Calculated properties

Compound; Symmetry; Functional; Remark; E_f [eV per atom]
cubic Sr6TaS8; Fm-3m; DFT (LDA); -; -2.19
perovskite KMgF3; Pm-3m; TPSS; -; -3.29
monoclinic GeTe3; P2_1/m; SCAN; doubtful: it includes the strain energy of another functional's geometry; 0.05
tetragonal HfMnPd6; P4/mmm; DFT-HSE06; doubtful: it includes the strain energy of another functional's geometry; -0.79
Fe6RuGe; P4/mmm; DFT-r2SCAN; doubtful: it includes the strain energy of another functional's geometry; 0.03
trigonal ordered AlP0.5As0.375Sb0.125; P3m1; DFT-PBEsol; -; -0.43
tetragonal Cs2MgSnS4; I-42m; r2SCAN-L; -; -1.19
cubic ZrNiCuIn; F-43m; RPA@r2SCAN; -; -0.40